Computed values

formula; symmetry; method; bulk elastic modulus [GPa]
Pb₂Sc; #11; PET-MAD-S 1.6 (machine-learned potential); 60
Zr2Ag2In3Sn; Fmmm; PET-OMat-S (machine-learned potential); 84
Sc₅RbSe₈; #12; PET-OMat-S (machine-learned potential); 38
Ba3Se2Po; P-3m1; PET-MAD-S 1.6+D3(BJ) (machine-learned potential); 38
Sn₁₁Ba₄Ge; #44; DFT-PBEsol; 42
Y₈C₂BiSb₃; #38; MACE-MPA-0 (machine-learned potential); 65
AuNbSe₂; #194; PET-OMAD-S (machine-learned potential); 92
Zr2Pt2Ga; C2/c; DFT-PBEsol; 173
CuAu3Ag6; C2; MACE-MPA-0 (machine-learned potential); 98
Pt₆Hf₄Cd₃Mg; #6; PET-MAD-S 1.6 (machine-learned potential); 135
Ag₈AuPt₂; #12; PET-OMat-S (machine-learned potential); 111
ZnCdMg₂S₃Te; #6; DFT-PBEsol; 56
Cr2Pt6B; Fm-3m; MACE-MPA-0 (machine-learned potential); 217
Pb₃Y₆GeSi₄; #1; PET-OMAD-S (machine-learned potential); 70
La₄PSb₂As; #65; SevenNet-l3i5 (machine-learned potential); 57
Ni₂PdCo₃; #123; EAM (force field); 175
AuY₂Mg; #123; DFT-PBEsol; 60
SnAgFrCl₅F; #1; DFT-HSE06; 9
Hg6Zn3Cd3Se4Te8; C2; PET-MAD-S 1.6 (machine-learned potential); 44
Si₅CGe₄; #8; DFT-PBEsol; 93
AlMg₂NaSeS₃; #8; DFT-PBEsol; 43
PtPdNa₂K₂As₄; #12; MACE-MPA-0 (machine-learned potential); 26
Mg3ZnGe2O8; R-3m; DFT-PBEsol; 176
InAgTeSe; #24; DFT-r2SCAN; 45